First-principles data

Compound & System & Theory & Remark & Result \\
\hline
amorphous Ga-Zn oxide (Ga:Zn = 2:1) & Ga atom (bonded to 4 O; 3.74 Å from the defect) at interstitial H (charge -1; as a hydroxyl; nearest metals Ga at 2.4 Å, Zn at 2.7 Å, Ga at 2.8 Å, Ga at 3.0 Å and Ga at 3.0 Å) & LAK on r2SCAN geometries & such values missed their lab check; a learned potential made the glass; metals trap two of the electrons & C_Q(⁷¹Ga) 17.7 MHz \\
amorphous InGaZnO_x (In/Ga/Zn molar ratio 2/3/1) & O atom (of those within 4 Å) whose 1s level changes most at an O vacancy holding one H (charge +1) & LAK ΔSCF on r2SCAN geometries & not checked against measurements; a learned potential made the glass; without the cell's charged background, about 0.2 eV higher per unit of positive charge; some sites include a lasting rearrangement of the glass & O 1s core-level shift (CLS) from the mean O 1s binding energy of the defect-free film, averaged over the 5 sites with 1 In and 2 Ga nearest neighbours 0.37 eV; mean O 1s binding energy of the 4 sites bound to 1 In, 1 Ga and 1 Zn minus that of all O atoms in the defect-free film -0.16 eV \\
Ge diffusion along the coincidence interface of Cu(111) with N-terminated TiN(111) & matched at 4:3 surface cells, rotated by 30°, TiN strained by -2.4% and -2.4% & RPBE & the same calculation in r2SCAN missed its lab check; an idealized interface & total activation energy for diffusion along [-101] 0.82 eV; total activation energy for diffusion along [1-21] 0.82 eV; minimum activation energy over directions, referenced to bulk diffusion -0.69 eV; activation energy in the easiest direction minus the bulk value, plus the segregation energy -0.69 eV \\
InMe3/Ag(111) adsorption system with no coadsorbates & adsorbed without dissociation, 0.87/nm² & r2SCAN+rVV10 & - & q$_{ads}$ (Bader, net) -0.13 e; change in work function on adsorption (ΔΦ) -0.06 eV \\